First-principles data

Crystal & Space group & System & Theory & Remark & Result \\
\hline
β-Si$_{3}$N$_{4}$(0001) with 6.0 NH$_{2}$/nm² and 6.0 NH/nm² & - & band of the umbrella of CH3 bonded to N (2 modes per cell) at the reacting site before the step N-Hf(NH2)(NEtMe)2* + NH3 → N-Hf(NH2)2(NEtMe)* + HNEtMe (earlier: Hf(NEtMe)4 binds at N-H and loses NEtMe as HNEtMe, then NH3 replaces the grafted group's NEtMe with NH2, releasing HNEtMe), 1.5 nm² supercell & r2SCAN+rVV10 & such values missed their lab check in r2SCAN+rVV10 & lower end of the band's harmonic frequency range 1430 cm⁻¹; maximum harmonic wavenumber among the band's modes 1436 cm⁻¹ \\
B4 ZnO & - & N–Li defect pair (N$_{O}$–Li$_{Zn}$), charge -1, spin 1/2, about C3v symmetry, nucleus: N with 3 Zn at 1.92 to 1.93 Å and 1 Li at 2.32 Å, part of the defect and with the most spin & HSE06 & - & isotropic hyperfine parameter A$_{iso}$ of ¹⁴N 27.1 MHz; ¹⁴N anisotropic hyperfine constant b (A∥ = a + 2b) 37.8 MHz; ¹⁴N NQCC 5.37 MHz; asymmetry parameter of the electric-field-gradient (EFG) tensor 0.00; net unpaired spin inside the atomic Voronoi polyhedron 0.844 electrons; local s-channel spin population (PAW-sphere projection) 0.020 electrons \\
CH$_{3}$OH(ads) → CH$_{3}$O(ads) + H(ads) on Rh(111) with 1.3 nm⁻² of preadsorbed hexafluoroacetylacetonate & - & 1.57 nm² cell, hfac: hexafluoroacetylacetonate & optB88-vdW//rev-vdW-DF2 & the same calculation in rev-vdW-DF2 missed its lab check on clean surfaces' barriers; the barrier may be too high, as the path starts above the reactants' lowest state & E$_{a}$ from the adsorbed reactant 1.33 eV; E$_{TS}$ − E(separately adsorbed products) 1.13 eV \\
amorphous phase of In-Ga-Zn-O with 2:3:1 cation stoichiometry & - & O atom (bonded to 2 In, 1 Ga and 1 Zn; to 1 In, 1 Ga and 1 Zn without the defect; 3.42 Å from the defect) at an O vacancy with one H 3.9 Å away (charge -1; as H on metal; the missing O was bonded to 1 In, 2 Ga and 1 Zn; the metals nearest to the vacant site are Zn at 1.5 Å, Ga at 1.8 Å, Ga at 2.1 Å, Zn at 2.6 Å and In at 3.6 Å) & HSE06 on r2SCAN geometries & such values missed their lab check; a learned potential made the glass; metals trap two of the electrons, and in HSE06 such forms are almost never as stable as charge +1 & ¹⁷O quadrupole coupling C_Q (eQV_zz/h) 3.67 MHz \\
a shorted capacitor of wurtzite AlN (0001) between O-ended RuO2(101) electrodes & - & 8 cation planes thick, rutile RuO2 strained to fit the film, single domain, polarized from bottom to top, with one N vacancy in the outermost layer at the bottom interface, one per 50 Å², neutral cell, planes counted from the interface that the polarization points away from & r2SCAN+rVV10 & not checked against measurements; an electrode reconstructed; the defect may be spread over several sites & out-of-plane polar cation–anion displacement δ$_{z}$ in cation plane 7 0.57 Å; out-of-plane polar cation–anion displacement δ$_{z}$ in cation plane 8 0.57 Å \\
parallel bilayer of GaSe-type AlSe on GaSe in AbbA CaaC stacking & - & sites labeled bottom to top, uppercase for anions and lowercase for cations, strained to the same lattice parameter & rev-vdW-DF2 & not checked against measurements & VBM relative to the vacuum level above -5.693 eV; conduction band minimum relative to the top vacuum level -4.122 eV \\
zinc-blende ZnS & #216 & I dopant on a S site (I$_{S}$), chemical potentials referenced to the elemental phases & r2SCAN with HSE06 band edges & not converged with the cell's size; not checked against measurements & formation energy ΔE$_{f}$ with the Fermi level at the center of the bandgap 1.47 eV; most stable charge state with the Fermi level at midgap 1 e \\
amorphous phase of In-Ga-Zn-O with 1:2:1 cation stoichiometry & - & Zn atom (bonded to 4 O; 2.84 Å from the defect) at interstitial H (charge +1; as a hydroxyl; nearest metals Zn at 2.4 Å, Ga at 2.5 Å, In at 2.7 Å, Zn at 2.8 Å and Zn at 2.9 Å) & r2SCAN & not checked against measurements; a learned potential made the glass; without the cell's charged background, about 0.2 eV higher per unit of positive charge; with the core hole its sign may differ & Zn 1s binding energy shift in the initial-state approximation, relative to the Zn mean in the pristine film 0.29 eV; ΔE$_{B}$(Zn 1s, initial state) with respect to the same site in the defect-free cell 0.18 eV \\